Simulation summary

Si3C (Imm2), (110) surface, 6.5 Å film by PET-OMat-S (machine-learned potential) => specific surface energy 1.5 J/m2
AlGa2Sb3(100) (I-4m2), 8.8 Å thick layer by r2SCAN => specific surface energy 0.6 J/m2
Cd2ZnS3 (C2), (100) surface, 12.0 Å film by Stillinger-Weber (force field) => specific surface energy 1.0 J/m2
Nb (Im-3m), (111) surface, 17.9 Å film by LDA (remark: doubtful: it includes the strain energy of another functional's geometry) => specific surface energy 2.7 J/m2; vs experimental value: Nb (Im-3m): mean surface energy 2.1 J/m² (high temperature, near melting point)
trigonal tellurium(0001), 21.8 Å thick layer by MACE-MPA-0 (machine-learned potential) (remark: doubtful) => specific surface energy 0.3 J/m2
H-phase AlTi2C(10-10), 8.0 Å thick layer by PBEsol (remark: doubtful: it includes the strain energy of another functional's geometry) => specific surface energy 2.9 J/m2
lithium manganese arsenate(100) (I-4), 7.5 Å thick layer by PBE => specific surface energy 0.5 J/m2
B2 muriate of potash(110) (Pm-3m), 13.6 Å thick layer by PBE => specific surface energy 0.2 J/m2; vs experimental value: KCl (Fm-3m): surface energy 0.11 J/m² (298 K)